formula; space group; method; result; experiment
rhombohedral boron carbide; R-3m; r²SCAN; "aggregate Poisson's ratio 0.181; second-order elastic constant C12 111 GPa; second-order elastic constant C13 70.9 GPa; second-order elastic constant C66 206 GPa"; Poisson's ratio = 0.17 (ceramic, density 2.52 g/cm3)
perovskite barium tin oxide; -; r²SCAN; "aggregate Poisson's ratio 0.232; second-order elastic constant C12 90.7 GPa; second-order elastic constant C13 90.7 GPa"; Poisson's ratio = 0.22 (cubic, ceramic, 298 K, about 95% dense, derived from measured E and G)